* monoclinic HfO2(010) between TiN(001) electrodes, interstitial O (2.1 Å into the monoclinic HfO2(010) from the electrode's outer plane; nearest its centre are O at 0.0 Å, Hf at 2.0 Å and Ti at 2.1 Å) in a stack: PBEsol on r2SCAN geometries (remark: atoms' shifts narrowly missed their lab check; one small model of the interface; the stack has a lower, rebuilt form; includes a wider rearrangement of the stack; atoms move off their sites) initial-state Hf 4f binding-energy shift caused by the defect (one atom 2.0 Å from the defect's centre) 0.32 eV, initial-state Ti 2p binding-energy shift caused by the defect (one atom 2.1 Å from the defect's centre) 0.20 eV, initial-state Hf 4f binding-energy shift caused by the defect (one atom 2.1 Å from the defect's centre) -0.02 eV, initial-state O 1s binding-energy shift caused by the defect (one atom 2.7 Å from the defect's centre) -0.98 eV, initial-state O 1s binding-energy shift caused by the defect (one atom 2.8 Å from the defect's centre, the lower in value of 2 sorts there) -0.92 eV, initial-state O 1s binding-energy shift caused by the defect (one atom 2.8 Å from the defect's centre, the higher in value of 2 sorts there) -0.38 eV